Crystal; Space group; Case; Functional; Relative volume change [%]
Al2Ga2NP3; R3m; under 1.5 GPa pressure; GGA-PBEsol; -1.538
Zr3Fe4Sb2; P-62m; under 1.5 GPa pressure; GGA-PBEsol; -0.936
Cu2PbPAs; P4mm; under 4 GPa pressure; GGA-PBE; -6.080
SnZnO2; P4mm; under 4.5 GPa pressure; r2SCAN+rVV10; -12.02
AlB2-type CrB2; -; under 16 GPa pressure; GGA-PBE; -5.904
Sn2Si3Ge4C; P3m1; under 2 GPa pressure; GGA-PBE; -2.913
MnB2; P6/mmm; under 10 GPa pressure; GGA-PBEsol; -3.602
BaCrSb2; I4/mmm; under 3 GPa pressure; GGA-PBEsol; -5.737
Rh5B4; P63/mmc; under 2 GPa pressure; GGA-PBEsol; -0.713
ReNbTe4; P3m1; under 6 GPa pressure; rev-vdW-DF2; -11.47
Fe2PBr; R-3m; under 6 GPa pressure; GGA-PBEsol; -4.524
LiNiOS; R3m; under 4 GPa pressure; GGA-PBEsol; -4.484
ordered ScGa0.5Al0.5O3; P-6m2; under 4 GPa pressure; DFT-LDA; -1.798
1T-TiSe2; -; under 0.5 GPa pressure; PBE+D3(BJ); -1.119
CdGeAs4P2; P-6m2; under 12 GPa pressure; GGA-PBEsol; -10.62
ordered In0.25Ga0.75Se0.5S0.5; P3m1; under 4 GPa pressure; PBE+D3(BJ); -8.840
CoNiAl2; P4/mmm; under 4 GPa pressure; DFT-LDA; -1.948
Mo3Ru3P2; Pm; at 6 GPa; GGA-PBEsol; -2.366
NbReS2Se2; R3m; under 3 GPa pressure; PBE+D3(BJ); -4.500
Ag2CuIn; P3m1; at 4 GPa; r²SCAN; -4.295
Zr2Ni; I4/mcm; under 1.5 GPa pressure; GGA-PBEsol; -1.129
InGaO3; I4/mcm; under 9 GPa pressure; GGA-PBE; -5.559
ZrTiS4; P-4m2; at 6 GPa; GGA-PBEsol; -5.122
La2ScTiO6; P4/mmm; under 6 GPa pressure; GGA-PBE; -3.327
WS3; P4/ncc; under 1.5 GPa pressure; GGA-PBEsol; -7.733
α-quartz-type CO2; -; under 2.5 GPa pressure; GGA-PBEsol; -1.264
HfVTiO6; P3m1; under 15 GPa pressure; DFT-LDA; -4.608
LaTiO2S; P4/mmm; under 8 GPa pressure; GGA-PBE; -5.373
AuCu5Sn6; P-3m1; under 2 GPa pressure; r²SCAN; -2.106
PtCuAl; I4mm; under 3 GPa pressure; GGA-PBEsol; -1.645
HfSnSe4; P4/mmm; under 2 GPa pressure; r²SCAN; -2.789
rhombohedral BaTiO3; -; under 10 GPa pressure; GGA-PBE; -7.725